DFT results

According to r²SCAN on r²SCAN+rVV10 geometries, intact adsorbed EtI on hydroxylated monoclinic HfO2(-111), with 2.3 terminal OH and 2.3 bridging OH per nm² (coverage 0.76 per nm²) has an adsorption-induced vacuum level shift ΔE_vac (relative to the surface without adsorbate) of -0.39 eV.
According to r²SCAN on r²SCAN+rVV10 geometries, intact adsorbed SiMe3Cl on amorphous Al2O3 surface with F at an areal density of 7.2 atoms/nm² (areal coverage of 0.90 per square nanometer) (remark: one small patch, and a learned potential made the glass; the surface is metastable, as it has a lower form) has an adsorption-induced vacuum level shift ΔE_vac (relative to the surface without adsorbate) of -1.15 eV.
At the r²SCAN on r²SCAN+rVV10 geometries level, adsorbed atomic S on Cl–Si(100)(2×1) with one Si–Cl bond per dimer atom (areal coverage of 0.85 per square nanometer) (remark: a bond of the surface opens) shows an adsorption-induced vacuum level shift ΔE_vac (relative to the surface without adsorbate) of -0.01 eV.
At the r²SCAN on r²SCAN+rVV10 geometries level, intact adsorbed InEt3 on α-cristobalite SiO2(101) with 4.9 single silanols per nm² (coverage 0.61 per nm²) shows an adsorption-induced vacuum level shift ΔE_vac (relative to the surface without adsorbate) of -0.03 eV.